compound  space group  case  functional  remark  result
5-layer stack of WS2 in AbA BcB CbC AcA CbC stacking  -  stacking written from the bottom layer up, anion sites capitalized  HSE06-D3(BJ) on r2SCAN+rVV10 geometries  not checked against measurements  electrostatic potential step (vacuum above minus below) -47.4 mV; out-of-plane 2D polarization (positive upward) -0.420 pC/m
amorphous multicomponent oxide with In, Ga and Zn cations in a mole ratio of 2:1:1  -  O atom (neighbours Zn at 1.91 Å (which has 4 O), Zn at 1.98 Å (4 O), In at 2.20 Å (5 O), In at 2.39 Å (6 O); 2.67 Å from the defect) at an O vacancy (charge +2; the missing O was bonded to 3 In and 1 Zn; nearest metals In at 2.2 Å, In at 2.6 Å, Zn at 2.7 Å, In at 2.7 Å and In at 3.3 Å)  r2SCAN  such values missed their lab check; a learned potential made the glass; includes a lasting rearrangement of the glass  quadrupole coupling C_Q of ¹⁷O 1.05 MHz; field-gradient asymmetry η 0.74
As dangling bond (back-bonded to two Ga) near the Al2O3/As-terminated GaAs(001) interface  -  0.7 Å into the GaAs from interface 1, the upper As-terminated (001) face of GaAs against Al2O3, total charge +1, reaction: As-H + H in a bond of the channel → bare As + H2  HISS  one path at one site in one model; the bonds that change differ from those named; an end point may not be fully relaxed; more than one step, with one saddle converged; the path dips below its start; the reactants have a lower arrangement; not checked against measurements  forward barrier 0.85 eV
polar orthorhombic (Pca21) HfO2 with Y on 3.12% of the cation sites, Gd on 3.12% of the cation sites and compensating vacancies on 1.56% of the O sites  -  stress-free, one quasi-random Hf30YGdO63 cell, uniform polarization reversal with oxygen crossing the cation planes, through Pbcm  r2SCAN  not checked against measurements  switching barrier 173.2 meV per formula unit; energy of the reversed state relative to the start, with the dopants left in place 3.3 meV per formula unit; spontaneous polarization (half the charge switched along c) 68.3 μC/cm²
amorphous Ga2O3  -  Ga atom (neighbours O at 1.87, 1.90, 1.99 and 2.01 Å; nearest metal Ga at 2.75 Å; 2.1 Å from the defect) with the most spin in its sphere at interstitial H (charge 0; as a hydroxyl; nearest metals Ga at 2.1 Å, Ga at 2.5 Å, Ga at 2.6 Å, Ga at 3.0 Å and Ga at 3.0 Å)  LAK on r2SCAN geometries  a learned potential made the glass; it may ionize in a larger cell; this form is never the stable one in HSE06  net s spin on the atom (in its PAW sphere) 0.132 electrons; net p spin on the atom (in its PAW sphere) 0.101 electrons; net d spin on the atom (in its PAW sphere) 0.010 electrons
gaseous Ge(OMe)⁻  -  anion of: methoxogermanium  ωB97M-V//ωB97X-D3(BJ)  -  ground-state spin multiplicity 3
OCHNCHO* → CHNCHO* + O* on Cu(111)  -  -  harmonic transition-state theory on RPBE//rev-vdW-DF2  -  log10 of the forward rate constant in s⁻¹ (200 °C) -12.1; log10 of the forward rate constant in s⁻¹ (300 °C) -7.7; log10 of the forward rate constant in s⁻¹ (400 °C) -4.6; log10 of the backward rate constant in s⁻¹ (300 °C, per site at unit coverages) 10.9
the transition state for diffusion of O into the Al-terminated θ-CuAl2(001) surface  -  the most weakly bound atom of an adsorbed layer of 5.5 O atoms/nm² (4 per cell), with the others left on the surface, between its most stable site on the surface and that up to 2.15 Å deep  rev-vdW-DF2  -  vibrational frequency of O in the fixed host (lower of two modes across the path) 387 cm⁻¹; vibrational frequency of O in the fixed host (higher of two modes across the path) 579 cm⁻¹
tetragonal Nb3B2  No. 127  -  r2SCAN+rVV10//rev-vdW-DF2  not checked against measurements  harmonic free energy of formation at 200 °C -0.707 eV/atom; harmonic free energy of formation at 300 °C -0.702 eV/atom; harmonic free energy of formation at 400 °C -0.697 eV/atom
amorphous gallium zinc oxide with an atomic Ga:Zn ratio of 1:5  -  O atom (neighbours Ga at 1.81 Å (which has 4 O), Zn at 1.90 Å (4 O), Zn at 1.95 Å (3 O); 2.83 Å from the defect) at an O vacancy (charge +1; the missing O was bonded to 1 Ga and 3 Zn; nearest metals Zn at 1.4 Å, Zn at 2.1 Å, Zn at 2.2 Å, Ga at 2.3 Å and Zn at 3.4 Å)  LAK on r2SCAN geometries  not checked against measurements; a learned potential made the glass; this form is never the stable one in HSE06  isotropic ¹⁷O hyperfine coupling -38.9 MHz; principal ¹⁷O hyperfine value (smallest in size) -30.8 MHz; principal ¹⁷O hyperfine value (middle in size) -30.9 MHz; principal ¹⁷O hyperfine value (largest in size) -55.1 MHz
Al at the Σ9 (221)[1-10] symmetric tilt grain boundary in bcc Mo  -  one solute atom per 0.89 nm²  r2SCAN  only its sign was checked against measurements  Rice-Wang change in the work of separation per solute atom (negative if embrittling) (solute at its most stable site on either fracture surface) -0.40 eV; change in the work of separation per area (solute at its most stable site on either fracture surface) -0.07 J/m²
MoSi2  -  [3-31] step on the (110) surface, C11b structure, unreconstructed, one layer high, from the vicinal (4 3 -3) surface with terraces 7.9 Å wide  RPBE on rescaled PBEsol geometries  such dipoles came out smaller than the few measured ones  step dipole moment per period (positive if it lowers the work function) 0.019 D
an isolated pair of neutral V and Re atoms  -  lowest electronic state found, relative to the separate atoms  scalar-relativistic MP2  not checked against measurements; lacks spin-orbit coupling, which matters here  interaction energy (1 Å apart) 118.1 eV; interaction energy (1.1 Å apart) 65.52 eV
parallel bilayer of MgCl2 on H-MoTe2 in AbA AbC stacking  -  registry given bottom first, anions in caps, strained to a shared lattice constant a  r2SCAN+rVV10  not checked against measurements  energy relative to AbA BcA stacking 51.20 meV per unit cell; interlayer spacing between the facing atomic planes 3.994 Å; electrostatic potential step (vacuum above minus below) 82.5 mV
amorphous SiO2 surface model (OH coverage = 4.1 nm⁻²)  -  band of the bend of OH bonded to Si (mixed with the Si-O stretch of OH bonded to Si; the higher in wavenumber of 2 such; one mode per cell) at the reacting site before the step O-H* + O-HfCl3* → (O)2HfCl2* + HCl (earlier: HfCl4 binds at O-H and loses Cl as HCl), in-plane cell area of 1.5 nm²  PBEsol  not checked against measurements; one small patch, and a learned potential made the glass  infrared intensity (per cell, field normal to the surface) 11 km/mol
4H-SiC  No. 186  complex formed by B incorporated on the Si sublattice and B incorporated on the Si sublattice (B(Si)–B(Si)), 4H polytype, charge -1, spin 1/2, on the hexagonal site of Si and the hexagonal site of Si, about C1 symmetry, nucleus: C with 1 B at 1.67 Å and 2 Si at 1.87 Å, with the most spin  r2SCAN on HSE06 geometries  in a test radical the isotropic part was over 25% off the all-electron value  isotropic ¹³C hyperfine coupling a 117 MHz; axial ¹³C hyperfine coupling b (A∥ = a + 2b) 54.2 MHz
bare W(100) slab  -  one impact of a neutral 8 eV He atom, incident along the normal, on a line that passes 1.19 Å from W at the top and 1.11 Å from W 1.5 Å below the top, slab at 0 K, at the moment of the greatest force on the projectile  r2SCAN+rVV10 on r2SCAN geometries  not checked against measurements; one trajectory, not a mean  potential energy (relative to the slab at rest and the projectile far away) 3.96 eV
RhZn  Pm-3m  -  optB88-vdW//rev-vdW-DF2  not checked against measurements  formation energy -0.4 eV/atom
hexagonal LuAgSn  No. 186  r2SCAN-relaxed structure  r2SCAN  -  mean Fermi velocity 6.25 ×10⁵ m/s
hydroxylated MgO(111), with 13.1 bridging OH per nm², after replacing 9.8 OH per nm² by Cl  -  0.92 nm² cell  r2SCAN+rVV10  a rebuilt layer, which a real surface needn't reach; this coverage is unstable against its neighbours, or a lower structure was missed  mean Bader charge (added Cl bonded to 4 Mg, with at least one of those over 0.6 Å above it) -0.90 e; mean Cl-Mg bond length (added Cl bonded to 4 Mg, with at least one of those over 0.6 Å above it) 2.595 Å
amorphous Al2O3 film surface with an areal OH density of 7.2/nm²  -  reaction O-H* + Si2H6 → O-SiH3* + SiH4, 1.11 nm² surface unit cell, gas-phase pressure of 10 Pa  transition-state theory on ωB97M-V//r2SCAN+rVV10  not checked against measurements; one patch of a glass that a learned potential made; other bonds change too; the slab has a lower form  Arrhenius activation energy of desorption of the gaseous product (250 °C) 0.18 eV; log10 of the rate constant of desorption of the gaseous product in s⁻¹ (250 °C) 11.9
beta-Si3N4  P63/m  vacancy of N next to interstitial H, charge -3, spin 1/2, on the N site with 3 Si at a mean 1.74 Å, about Cs symmetry, nucleus: Si with 4 N at 1.69 to 1.77 Å, 3.41 Å from the atom with the most spin  r2SCAN on HSE06 geometries  the isotropic part lacks core polarization  isotropic ²⁹Si hyperfine coupling a -48.2 MHz; axial ²⁹Si hyperfine coupling b (A∥ = a + 2b) -2.33 MHz
amorphous multicomponent oxide with In, Ga and Zn cations in a mole ratio of 3:1:2  -  O atom (neighbours Zn at 1.79 Å (which has 3 O), In at 2.06 Å (5 O), In at 2.06 Å (5 O); 3.19 Å from the defect) at an O vacancy (charge +2; the missing O was bonded to 2 In, 1 Ga and 1 Zn; nearest metals In at 2.1 Å, In at 2.3 Å, Ga at 2.4 Å, Zn at 2.9 Å and Ga at 3.3 Å)  r2SCAN with half a core hole  such values missed their lab check; a learned potential made the glass; includes a lasting rearrangement of the glass  shift of the onset of the O K-edge absorption (relative to the same atom without the defect) 0.03 eV; shift of the centroid of the O K-edge absorption (relative to the same atom without the defect) 0.15 eV
the gas-phase dissociative ionization e⁻ + BCl2(NEtMe) → BCl2⁺ + NEtMe + 2 e⁻  -  -  PBE0-D3(BJ)//ωB97X-D3(BJ)  not checked against measurements  thermochemical threshold energy at 0 K 12.60 eV
InGaZnO4 (amorphous, low density, 4.75 g/cm³)  -  Ga atom (bonded to 4 O; 2.46 Å from the defect) at an O vacancy (charge 0; the missing O was bonded to 1 In and 2 Ga; nearest metals In at 1.6 Å, Ga at 1.6 Å, Ga at 2.5 Å, Ga at 3.3 Å and Ga at 3.6 Å)  r2SCAN  not checked against measurements; a learned potential made the glass; includes a lasting rearrangement of the glass; with the core hole its sign may differ  initial-state Ga 1s binding-energy shift (relative to its element's mean in the defect-free film) 0.24 eV; initial-state Ga 1s binding-energy shift (relative to the same atom without the defect) 0.01 eV
hexagonal Ru  No. 194  unsupported 2.35-nm-thick nanosheet with (0001) faces, made, 11 monolayers, 300 K, transport along [11-20]  r2SCAN  not checked against measurements  ballistic conductance per width (Fermi level shifted by -0.2 eV) 44.2 G₀/nm; ballistic conductance per width (Fermi level shifted by -0.1 eV) 44.1 G₀/nm; ballistic conductance per width (Fermi level shifted by +0.1 eV) 48.7 G₀/nm; ballistic conductance per width (Fermi level shifted by +0.2 eV) 48.7 G₀/nm
amorphous multicomponent oxide with In, Ga and Zn cations in a mole ratio of 5:1:6  -  O atom (of a hydroxyl; neighbours Zn at 2.05 Å (which has 4 O), In at 2.10 Å (6 O), In at 2.54 Å (6 O); H at 0.971 Å; 0.97 Å from the defect) at interstitial H (charge +1; as a hydroxyl; nearest metals Zn at 2.2 Å, Zn at 2.5 Å, In at 2.6 Å, In at 2.7 Å and Ga at 2.9 Å)  r2SCAN with half a core hole  such values missed their lab check; a learned potential made the glass  shift of the onset of the O K-edge absorption (relative to the same atom without the defect) 2.41 eV; shift of the centroid of the O K-edge absorption (relative to the same atom without the defect) 1.31 eV
amorphous TiO2 with 4.1 OH per nm²  -  tetrakis(dimethylamido)titanium adsorbed on a full inhibitor layer of aniline (bound by aniline + OH* → C6H6N* + H2O; 2.7 per nm²), 1.46 nm² cell  transition-state theory on optB88-vdW//r2SCAN+rVV10  not checked against measurements; it binds more strongly between the inhibitors; one patch of a glass that a learned potential made; rates may be too high at low temperature; with estimated vibrations  Arrhenius activation energy of molecular desorption (250 °C) 1.42 eV; log10 of the rate constant of molecular desorption in s⁻¹ (150 °C) 1.9; log10 of the rate constant of molecular desorption in s⁻¹ (250 °C) 5.1; log10 of the rate constant of molecular desorption in s⁻¹ (350 °C) 7.3
cubic Al  No. 225  cleavage along a (111) plane doped with Zr at Al sites, Γ_Zr = 3.63 nm⁻² (1 per 4 primitive 2D cells), cell charge q = 0, cleaved between atomic planes spaced by 2.30 Å  r2SCAN+rVV10 on r2SCAN geometries  the same calculation in r2SCAN missed its lab check  change in the relaxed work of separation per Zr atom (its segregation energy from the crystal to the new surface, negative if it embrittles) 0.22 eV; relative change in the relaxed work of separation (from the pure crystal's) 5.9 %
isolated system of one neutral beryllium atom and one neutral nickel atom  -  lowest-energy spin-unrestricted solution found  scalar-relativistic r2SCAN  -  expectation value of S² (0.1 Å apart) 2.00; expectation value of S² (0.125 Å apart) 2.00; expectation value of S² (0.15 Å apart) 2.00; expectation value of S² (0.2 Å apart) 2.00; expectation value of S² (0.25 Å apart) 2.00; expectation value of S² (0.3 Å apart) 2.00
amorphous multicomponent oxide with In, Ga and Zn cations in a mole ratio of 4:2:3  -  O atom (bonded to 1 In, 1 Ga and 1 Zn; 1.77 Å from the defect) at interstitial H (charge +1; as a hydroxyl; nearest metals Ga at 2.3 Å, Zn at 2.4 Å, Ga at 2.8 Å, In at 3.1 Å and Zn at 3.2 Å)  r2SCAN  not checked against measurements; a learned potential made the glass; without the cell's charged background, about 0.2 eV higher per unit of positive charge; with the core hole its sign may differ  initial-state O 1s binding-energy shift (relative to its element's mean in the defect-free film) 0.03 eV; initial-state O 1s binding-energy shift (relative to the same atom without the defect) 0.27 eV
perovskite polymorph of PbTiO3  -  (001) film at +2% biaxial strain, space group Amm2  r2SCAN+rVV10  not checked against measurements  share of O in the valence band edge 0.66; share of Pb in the valence band edge 0.33; share of Ti in the conduction band edge 0.92; share of O in the conduction band edge 0.08